a-InGaZnO<sub>4</sub> cooled at a rate of 270 × 10¹² K/s, O atom (bonded to 2 In, 1 Ga and 1 Zn; 3.93 Å from the defect) at interstitial H (charge -1; as H on metal; nearest metals Zn at 1.6 Å, In at 1.8 Å, Zn at 3.0 Å, Ga at 3.2 Å and In at 3.3 Å)
functional: DFT-r2SCAN
remark: not checked against measurements; a learned potential made the glass; usually not the lowest form at this charge; includes a lasting rearrangement of the glass; without the cell's charged background, about 0.2 eV higher per unit of positive charge; with the core hole its sign may differ
initial-state O 1s binding-energy shift (relative to its element's mean in the defect-free film): -0.20 eV
initial-state O 1s binding-energy shift (relative to the same atom without the defect): -0.14 eV